1. Sr2Cu6P5 in I4/mmm, r2SCAN structure: HSE06 mean Fermi velocity vF 6.73 ×10⁵ m/s
2. β-Ga2O3 in C2/m, Ag on Ga's site, on the 4i site with 6 O neighbours at a mean 2.00 Å: HSE06 (remark: this charge state isn't settled) closest silver–oxygen distance, charge state +2 1.97 Å, displacement of Ag from the lattice site in charge state +2 0.07 Å, closest silver–oxygen distance, charge state +1 1.97 Å, displacement of Ag from the lattice site in charge state +1 0.04 Å, closest silver–oxygen distance, charge state 0 2.07 Å, displacement of Ag from the lattice site in charge state 0 0.02 Å
3. the gas-phase dissociative electron attachment e⁻ + IF3 → IF2⁻ + F: CCSD(T)//ωB97X-D3(BJ) (remark: not checked against measurements) 0 K thermochemical limit for the reaction -0.94 eV
4. amorphous Al2O3 with 7.2 OH per 100 Å² of surface, reaction O-H* + Ru(C6H6)(chd) → O-Ru(chd)(C6H6·H)* (Ru(C6H6)(chd) = (benzene)(1,3-cyclohexadiene)ruthenium), 1.11 nm² cell: ωB97M-V//r2SCAN+rVV10 (remark: r2SCAN+rVV10 missed its lab check on barriers; a lower path may exist; includes a surface proton's move; one patch of a glass that a learned potential made; the slab has a lower form) activation barrier from the adsorbed state 2.45 eV
5. gas-phase dissociative ionization e⁻ + AlCl2(StBu) → AlCl2⁺ + StBu + 2 e⁻: r2SCAN-D4//ωB97X-D3(BJ) (remark: not checked against measurements) 0 K thermochemical limit for the reaction 11.64 eV
6. otherwise bare GaN(11-20), reaction NH2* → NH* + H* (decomposition of an adsorbed fragment; the group's H moves to a surface N atom that is three or more bonds from its site, and its N atom bonds to a surface Ga atom that is two bonds from its site) at two bonded surface atoms (Ga-NH2 and N-H), 1.14 nm² cell: RPBE//r2SCAN+rVV10 (remark: not checked against measurements) reaction energy ΔE 1.62 eV, ΔE to the best-site product found 1.34 eV
7. amorphous MoO3 slab with a surface OH density of 4.1 per nm², modeling the native oxide on molybdenum, tricarbonyl(trimethylenemethane)ruthenium adsorbed on a full inhibitor layer of 3-hexyne (bound by hexyne + H* → C6H11*; 2.7 per nm²), 1.46 nm² cell, gas at 10 Pa: transition-state theory on HSE06-D3(BJ)//r2SCAN+rVV10 (remark: not checked against measurements; one patch of a glass that a learned potential made; with estimated vibrations) base-10 logarithm of the equilibrium fractional coverage of the intact adsorbate at 250 °C, without reactions -9.1
8. purple plague in Fm-3m, Au-Al divacancy: PBEsol (remark: not checked against measurements) Eb for Al vacancy and Au vacancy (energy released on pairing) 0.20 eV
9. decomposition of surface-bound MoF6 to surface-bound MoF5 and F on Mo(110) with 5.3 coadsorbed CH3 per nm², 1.12 nm² cell: optB88-vdW//rev-vdW-DF2 (remark: the same calculation in rev-vdW-DF2 missed its lab check on clean surfaces' barriers; the barrier may be too high, as the path starts above the reactants' lowest state) forward activation barrier from the adsorbed reactant 0.54 eV, ETS − E(gas-phase reactant) -2.41 eV
10. gas-phase dissociation Ta(O)Me2⁻ → TaMe2 + O⁻: ωB97M-V//ωB97X-D3(BJ) (remark: not checked against measurements) reaction energy for dissociation at 0 K 7.73 eV
11. amorphous 2:1:1 indium-gallium-zinc oxide, Zn atom (neighbours O at 1.87, 1.93, 2.07 and 2.10 Å; nearest metal In at 3.02 Å), defect-free, quenched sample 5: r2SCAN (remark: not checked against measurements; a learned potential made the glass) initial-state Zn 1s core-level binding energy shift relative to the Zn average in the defect-free film 0.01 eV
12. (110)-oriented silicon with hydrogen surface termination outside the reaction site, band of the bend of SiH bonded to three Si (6 modes per cell) at the reacting site before the step SiHCl3(g) → SiCl3* + H* (at two bonded surface atoms (bare Si and bare Si)), 1.3 nm² cell: rev-vdW-DF2 (remark: not checked against measurements) IIR per cell (E ⊥ surface) 3.7 km/mol
13. amorphous 2:1:3 indium-gallium-zinc oxide, O atom (neighbours In at 2.13 Å (which has 5 O), In at 2.16 Å (6 O), In at 2.20 Å (4 O), In at 2.32 Å (5 O); 3.13 Å from the defect) at an O vacancy (charge +1; the missing O was bonded to 3 In and 1 Zn; nearest metals Zn at 1.9 Å, In at 2.1 Å, In at 2.6 Å, In at 2.6 Å and In at 3.2 Å): LAK on r2SCAN geometries (remark: not checked against measurements; a learned potential made the glass; it may ionize in a larger cell; this form is never the stable one in HSE06) A_iso(¹⁷O) -60.2 MHz, principal value of A(¹⁷O) with the smallest magnitude -51.0 MHz, principal ¹⁷O hyperfine coupling constant of intermediate magnitude -51.1 MHz, principal ¹⁷O HFCC (largest in magnitude) -78.5 MHz
14. amorphous SiO2 with 4.1 OH per nm², reaction O-H* + Ru(EtCp)2 → O-Ru(EtCp)* + EtCpH (Ru(EtCp)2 = bis(ethylcyclopentadienyl)ruthenium) at a full inhibitor layer of dichlorodimethylsilane (bound by SiMe2Cl2 + H* → SiC2H6Cl* + HCl; 2.8 per nm²), less one molecule per cell,, 1.45 nm² cell, gas at 10 Pa: transition-state theory on ωB97M-V//r2SCAN+rVV10 (remark: not checked against measurements; one patch of a glass that a learned potential made; the slab has a lower form; with estimated vibrations) activation energy of the reaction from the adsorbed state, from the local Arrhenius slope at 250 °C 2.80 eV, log10 of the forward rate constant from the adsorbed state (s⁻¹) at 250 °C -15.9, log10 of the reverse rate constant in s⁻¹ at 250 °C 5.8, Arrhenius activation energy for product desorption into the gas phase at 250 °C 0.72 eV, log10 of the desorption rate constant of the gaseous product in s⁻¹ at 250 °C 10.8, log10 of the reaction probability at 250 °C -25.7
15. CNC(CH3)(O)NC* → CH3C(O)NC* + CN* on Ni(111): harmonic transition-state theory on rev-vdW-DF2 (remark: this method missed its lab check on barriers) 200 °C forward rate constant, log10(k/s⁻¹) 12.8, 300 °C forward rate constant, log10(k/s⁻¹) 12.9, 400 °C forward rate constant, log10(k/s⁻¹) 12.9, log10 of the reverse rate coefficient in s⁻¹ per surface site at 300 °C, for unit coverages of the reacting species 5.2
16. amorphous carbon-doped silicon oxide (SiCOH) with a methyl/Si molar ratio of unity (represented by Si22C22O33H66), reaction Si-CH3 + NH3 → Si-NH2 + CH4 of one molecule with one Si-CH3 bond, mean over 3 typical bonds: PBE0-D3(BJ) on r2SCAN+rVV10 geometries (remark: the same calculation in r2SCAN+rVV10 missed its lab check on reaction energies; the glass is a bond-switching model) E(reacted glass) + E(gas-phase by-product) − E(pristine glass) − E(gas-phase reactant) -0.64 eV
17. amorphous In-Zn oxide (In:Zn = 1:3), 12 O atoms (those within 4 Å of the defect) at an O vacancy (charge 0; the missing O was bonded to 2 In and 2 Zn; nearest metals Zn at 1.6 Å, In at 2.0 Å, Zn at 2.2 Å, In at 2.6 Å and Zn at 2.7 Å): r2SCAN (remark: not checked against measurements; a learned potential made the glass; it may ionize in a larger cell) average initial-state O 1s BE shift vs. the same atoms in the defect-free cell 0.04 eV
18. the gas-phase ligand exchange ZrCl4 + Al(C2H5)3 → Zr(C2H5)Cl3 + Al(C2H5)2Cl: ωB97X-D3(BJ) r(Zr–Cl) of the reacting bond in the first reactant 2.31 Å, Mayer bond order of the reacting Zr-Cl bond in the first reactant 1.12, Hirshfeld charge of Zr in the first reactant 0.63 e, bond distance d(Al–C) (reactant 2, reacting bond) 1.96 Å, Mayer bond order of the reacting Al-C bond in the second reactant 1.03, q_Hirshfeld(Al) in reactant 2 0.57 e
19. gaseous NbH5, name: niobium pentahydride: ωB97M-V//ωB97X-D3(BJ) niobium 4d content of the orbital containing the added electron in the relaxed negative ion 99 %, root-mean-square (RMS) radius of the orbital occupied by the extra electron in the geometry-optimized anion 1.3 Å
20. Mg in place of Ti paired with a vacancy of O at the 180° domain wall on (100) in tetragonal PbTiO3, with a and b clamped to SrTiO3, charge 0, defect at (0.5, 0.5, 0.5) and (0.5, 0.5, 0) of the non-polar parent's cell, one defect per 65 Å² of wall, wall moving held flat: r2SCAN+rVV10 (remark: not checked against measurements; the defect partly reverses its neighbours) Ea for the wall step through the defect, easier direction 0.170 eV, barrier to the wall stepping through the defect in the less favorable direction 0.177 eV, ΔE_barrier for the DW to pass the defect, overall, easier direction 0.421 eV, overall activation energy for the domain wall to cross the defect, harder direction 0.618 eV
21. tungsten in Im-3m, under a constant hydrostatic pressure of 4 GPa, in shear on (112) along [-1-11], other stresses relaxed, stress and strain counted from the hydrostatic state: r2SCAN strain perpendicular to the slip plane at a shear strain of 19.2% 1.8 %, strain perpendicular to the slip plane at a shear strain of 21% 2.0 %
22. second transition state in the aqueous cleavage of the Si-Si bond of SiH(OH)-SiH2 in the ring SiH(OH)(SiH2)3 (a cluster model of amorphous silicon) by HF2⁻, 3 further explicit waters, etchant at 1 mol/L, associative path; at this point: Si-Si breaks: ωB97M-V/SMD//B3LYP-D4 Si–Si(leaving group) Wiberg bond index 0.35, IAO-derived charge of the silicon center 1.13 e, intrinsic atomic orbital (IAO) charge of the departing silicon -0.26 e
23. atomic Br adsorbed on bare RuAl(110), coverage 1.00 per nm²: vdW-DF2 (remark: the same calculation in r2SCAN+rVV10 missed its lab check) adsorption energy (negative if bound) -2.84 eV, adsorption energy E_ads, with ½ E(Br2) as the adsorbate reference -1.79 eV
24. silicon nitride, recoiling Si atom, β-Si3N4 structure, bonded to 4 N, 182-atom cell at 0 K, kicked about 3° off [-1010], 55° from pointing at a bonded neighbour, on a line that passes 0.9 Å from the N atom 3.2 Å ahead, one trajectory after a recoil of 74 eV: RPBE on r2SCAN geometries (remark: not checked against measurements) excess energy of the relaxed damaged cell over the undamaged cell 16.24 eV
25. one fluorine atom replacing silicon 4.2 Å into CsCl-type RuSi from the (110) facet terminated by ruthenium and silicon: rev-vdW-DF2 (remark: this method missed its lab check on pure metals) F_Si defect formation energy with chemical potentials fixed by gas-phase HF minus ½ H2 for F and the elemental solid for Si 3.70 eV
26. B–N bond cleavage in adsorbed BN, leaving B* and N*, on Al3Ta(110) with Al termination: rev-vdW-DF2 (remark: not checked against measurements) energy change of the surface reaction, each species adsorbed on its own 1.45 eV
27. SiF/Rh(111): rev-vdW-DF2 nearest-neighbour Si_ads–Rh_surf distance 2.29 Å, d_F–Si of the adsorbed species 1.60 Å
28. oxygen vacancy in amorphous InGaZnO4 (cooling rate 270 K/ps), 168-atom sample no. 6: HSE06 (relaxed in HSE06) + transition-state theory with r2SCAN prefactors (remark: a learned potential made the glass; not checked against measurements) log D (base 10, D in cm²/s) for the +2 charge state at 100 °C -17.9, log D (base 10, D in cm²/s) for the +2 charge state at 200 °C -14.3, log D (base 10, D in cm²/s) for the +2 charge state at 300 °C -12.1, log D (base 10, D in cm²/s) for the +2 charge state at 400 °C -10.5
29. MeOH adsorbed on Ge(100)-(2×1), with one H on each dimer atom, coverage 0.78 per nm², intact: rev-vdW-DF2//r2SCAN+rVV10 (remark: not checked against measurements) adsorption energy (negative if bound) -0.27 eV
30. c-boron arsenide, Se dopant on an As site, charge +1, no free-carrier scattering: r2SCAN + T-matrix and Boltzmann transport (remark: this method missed its lab check on dopants that give free carriers) critical defect concentration for a 10% drop in κL at 300 K 8.1e+18 cm⁻³, critical defect concentration for a 50% drop in κL at 300 K 9.3e+19 cm⁻³
31. hydrogenated amorphous silicon carbonitride (SiCN:H) with 39% H (modelled as Si36N22C28H54), reaction Si-N + H2S → Si-SH + H-N of one molecule with one Si-N bond, at one 1.71 Å bond picked for a low transition state, with the attacked Si bonded to 4 N, and the leaving N to 1 H and 2 Si at angles of 112° and 127° to the bond: transition-state theory on r2SCAN+rVV10 (remark: not checked against measurements; the glass is a bond-switching model; rough, as the saddle's unstable mode wasn't resolved; the attacked bond doesn't fully break; a higher saddle may lie on the way; the product is barely a minimum; no tunnelling or back reaction) log10 of the frequency factor in s⁻¹ at 25 °C, zero-point term included 9.9, base-10 logarithm of the unimolecular rate constant in s⁻¹ for reaction of the pre-reactive complex at 400 °C 6.5, log10 of the number of reactions per bond per second at 400 °C when equilibrated with the gas at 1 bar 2.3, log10 of the frequency factor in s⁻¹ at 400 °C, zero-point term included 10.6, base-10 logarithm of the unimolecular rate constant in s⁻¹ for reaction of the pre-reactive complex at 900 °C 8.4, log10 of the number of reactions per bond per second at 900 °C when equilibrated with the gas at 1 bar 3.4
32. gas-phase dissociative ionization e⁻ + InH2(NEtMe) → InH(NEtMe)⁺ + H + 2 e⁻: CCSD(T)//ωB97X-D3(BJ) (remark: not checked against measurements) 0 K thermochemical limit for the reaction 9.29 eV